With DFT-HSE06, we obtain for Ir on Ga's site in zinc-blende GaAs [F-43m] (in its lowest form at each charge) (remark: the spin is unsure) a relaxation volume at charge -1, Fermi level at the top of the valence band of -1.1 Å³, a relaxation volume for q = -1, E$_F$ at the CBM of -19.9 Å³, a strain derivative of the defect formation energy, dE_f/dε, for biaxial tension in the (001) plane, q = -1, E$_F$ at the VBM of 6 meV/% and a linear coefficient of E$_f$(ε) for uniaxial stress in the [110] direction, ε > 0 in tension, charge state -1, ε$_F$ at the VBM of 3 meV/%.
Calculations on a loss peak (mostly the O-H stretch of weakly hydrogen-bonded OH bonded to Si; the higher in wavenumber of 2 such) in the infrared difference spectrum (after less before, reacting groups only, field normal to the surface, 20 cm-1 line width) of the step O-H* + Mo(NMe2)4 → O-Mo(NMe2)3* + HNMe2 on Q³ α-cristobalite SiO$_2$(101) surface (4.9 SiOH nm⁻²) (cell area 1.6 nm²) with r²SCAN+rVV10 (remark: not checked against measurements; the product may have lower forms) yield a decrease in IR intensity per cell (single-line equivalent, matched by peak height) of 7.8 km/mol.
With r²SCAN+rVV10, we obtain for the Mo(110)/w-Al$_{0.67}$Sc$_{0.33}$N(0001)/Mo(110) capacitor in short circuit (8 cation planes thick, ordered alloy with zigzag chains of the rarer cation, bcc Mo strained to fit the film, abrupt single-domain model, with Nb in place of the metal of the electrode's first plane at its top interface, polarized toward the top interface, at the interface that the polarization points toward) (remark: not checked against measurements) a height of the first electrode layer above the film's outermost cations of 2.77 Å, an electrode rumpling (first atomic layer) of 0.46 Å, a Bader charge per unit area of the electrode half nearer the interface of -1.59 e/nm², a mean Bader charge on the outermost nitrogen atoms of the film of -2.23 e and a maximum protrusion of film nitrogen beyond the film's outermost cations of -0.40 Å.
Calculations on gaseous AlF3(PMe3) (name: trifluoro(trimethylphosphine)aluminium) with CCSD(T)//ωB97X-D3(BJ) (remark: not checked against measurements; the ion is at best metastable) yield a VDE of the anionic complex of weakly interacting fragments of 2.42 eV.
With DFT-r2SCAN, we obtain for an O atom (bonded to 3 In and 1 Zn; 3.71 Å from the defect) at an O vacancy holding two H (charge 0; as two H on metals; the missing O was bonded to 3 In and 1 Zn; nearest metals In at 2.1 Å, In at 2.1 Å, Zn at 2.3 Å, In at 2.5 Å and Zn at 2.9 Å) in amorphous In-Ga-Zn oxide (In:Ga:Zn = 3:1:1) (remark: not checked against measurements; a learned potential made the glass; with the core hole its sign may differ) an initial-state ΔBE(O 1s) vs. the O mean in the defect-free film of 0.30 eV and an initial-state O 1s core-level binding energy shift relative to the same atom in the defect-free structure of -0.06 eV.
With rev-vdW-DF2, we obtain for the reaction Ru(Me-amd)2(CO)2* → Ru(CH3NC(CH3)NCH2)(Me-amd)(CO)2* + H* on Ru(0001) precovered with 10.1 H per nm² (1.59 nm² cell, Me-amd: N,N'-dimethylacetamidinate) (remark: a stray imaginary mode, so a lower structure may lie near; the search may have missed a lower arrangement of the layer) a zero-point energy correction to the forward activation energy of -0.16 eV.
With DFT-r2SCAN, we obtain for Ru substitution for Si at the (101) TB of C54 TiSi$_2$ (Γ = 1/0.80 atoms/nm², orthorhombic axes labelled so that a < b < c) (remark: not checked against measurements; the host has moments that may be an artifact) a Rice-Wang change in work of separation per solute atom, solute at its most stable site on either fracture surface (negative if embrittling) of -0.57 eV, a change in ideal work of separation per area, solute in its most stable free-surface site on either side of -0.11 J/m² and an E$_{seg}$^FS (substitutional in bulk TiSi$_2$ → lowest-energy site on either fracture surface, negative = bound) of -1.67 eV.
Calculations on the reaction Ir(EtCp)(cod)* + O* → Ir(EtCp)* + cyclo[CH(O)CH2CH2CHCHCH2CH2CH]* on Ir(111) precovered with 5.0 O per nm² (1.61 nm² cell, cod: 1,5-cyclooctadiene) with harmonic transition-state theory on r²SCAN+rVV10//rev-vdW-DF2 (remark: the same calculation in rev-vdW-DF2 missed its lab check on clean surfaces' barriers; DFT didn't follow the whole path; may be too fast, as any rise to the separated fragments isn't counted) yield a log10 of the site-normalized forward rate constant in s⁻¹ at unit coverages, 200 °C of -10.4, a log10 of the site-normalized forward rate constant in s⁻¹ at unit coverages, 300 °C of -6.1 and a log10 of the site-normalized forward rate constant in s⁻¹ at unit coverages, 400 °C of -3.1.
Calculations on a S-on-O substitution in ZnMgO$_2$ [Pmc2$_1$] (ordered alloy, 2a site coordinated by 2 Mg and 2 Zn at an average distance of 1.98 Å, chemical potentials set to those of the pure elements) with rev-vdW-DF2 with HSE06 band edges (remark: not checked against measurements) yield an energy of defect formation with the Fermi level at the gap centre of 2.92 eV and a stable charge state q at midgap E$_F$ of 0.00 e.
With DFT-HSE06, we obtain for a pair made of a Ca-on-Ga substitution and a Ga vacancy defect in beta-Ga$_2$O$_3$ [C2/m] (charge -1, spin 1/2, on the Ga site with 4 O at a mean 1.84 Å and the Ga site with 6 O at a mean 2.00 Å, about C1 symmetry, nucleus: O with 3 Ga at 1.83 to 1.95 Å, 2.56 Å from the atom with the most spin) a ¹⁷O A$_{iso}$ of -4.33 MHz, an axial component of the ¹⁷O hyperfine tensor, (A∥ − A$_{iso}$)/2 of -2.31 MHz, a nuclear quadrupole coupling constant of ¹⁷O of 6.99 MHz, a η of 0.16, a local spin population from Voronoi analysis of 0.011 electrons and a s-orbital spin population in the atom's PAW sphere of 0.001 electrons.
Calculations on a single Pd atom adsorbed on clean TiC(100) (non-reacted adsorption configuration) with r²SCAN+rVV10 (remark: this method missed its lab check) yield an adatom adsorption energy vs. free atom, sign chosen so that positive means bound of 3.53 eV.
With PBE0-D3(BJ) on r²SCAN+rVV10 geometries, we obtain for the reaction Si-O + NH3 → Si-NH2 + H-O of one molecule with one Si-O bond in HfSiO$_4$ (amorphous) (single reaction site picked for a low TS: breaking bond 1.6 Å, first shell of attacked Si 4 O, first shell of leaving O 2 Si, angle at leaving atom 130°) (remark: the same calculation in r2SCAN+rVV10 missed its lab check on reaction energies; a learned potential made the glass; the search is unsure in glasses with a metal; the attacked bond doesn't fully break) an energy of reaction from the separated gas molecule and glass, negative when energetically favored of -0.50 eV.
Calculations on a surface Zn atom (bonded to 3 O, and to N of the adsorbate; 1.0 Å below the adsorbate-free surface's top heavy atom) beside the adsorbed product of the step Hf(NMe2)3* → Hf(NMe2)2* + NMe2* (earlier: Hf(NMe2)4 dissociates at its bond to NMe2) on bare a-InGaZnO$_4$ surface (0.86 nm⁻² coverage) with HSE06 ΔSCF on r²SCAN+rVV10 geometries (remark: its lab check passed, but had no case like this; one small patch, and a learned potential made the glass; the product may have lower forms) yield a Zn 2p3/2 core-level shift with respect to the substrate line of 0.37 eV.
Calculations on SiHOCH(CH$_3$)$_2$(ads) → CH$_3$CH(CH$_3$)O(ads) + SiH(ads) on mixed-terminated (Si/Ti) Ti$_5$Si$_3$(0001) with rev-vdW-DF2 (remark: not checked against measurements; the program warned about an electronic state) yield a reaction energy with each species adsorbed separately of -1.01 eV.
Calculations on a pair made of a C-on-O substitution and an Y-on-Al substitution in sapphire (Al$_2$O$_3$) (charge +3, C1 symmetry, local vibrational mode: the highest of 2, mainly a stretch of O-C) with DFT-r2SCAN (remark: its lab check passed, but had no case like this) yield an ω$_{harm}$ of 1116 cm-1, a harmonic LVM frequency (defect carbon as ¹³C instead of ¹²C) of 1086 cm-1 and a harmonic LVM frequency with one ¹⁶O located 1.41 Å from the defect C replaced by ¹⁸O of 1101 cm-1.
With DFT-r2SCAN, we obtain for an O vacancy with added 2 H near the interface of SiO2 on the polar faces of 4H-SiC (3.1 Å into the amorphous SiO2 from interface 1, the Si face, (0001), of 4H-SiC against SiO2) (remark: one site in one model; its depth differs with its charge; not checked against measurements) a ΔE$_{rxn}$ of passivation by atom exchange with molecular H$_2$ (< 0 if exothermic, mid-gap Fermi level in 4H-SiC) of -1.39 eV.